| Crystal | System | Method | Remark | TS energy vs. gas-phase reactant [eV] |
|---|---|---|---|---|
| reaction chd* → cyclo[CH2CHCHCHCHCH]* + H* on Mo(110) precovered with 3.6 N(CH3)2 per nm² | 1.12 nm² cell, chd: 1,3-cyclohexadiene | r2SCAN+rVV10//rev-vdW-DF2 | the same calculation in rev-vdW-DF2 missed its lab check on clean surfaces' barriers; the layer rearranges into a higher form than its reference, and a lower one may exist; any barrier to entering the layer is left out | -1.25 |
| the reaction Ru(acac)2(CO)2* → Ru(acac)(CO)2* + acac* on Ru(10-15) precovered with 10.6 B per nm² | 1.69 nm² cell, acac: acetylacetonate | rev-vdW-DF2 | this method missed its lab check on clean surfaces' barriers; the barrier may be too high, as the path starts above the reactants' lowest state; the surface itself rearranges; the search may have missed a lower arrangement of the layer; DFT didn't follow the whole path | -2.26 |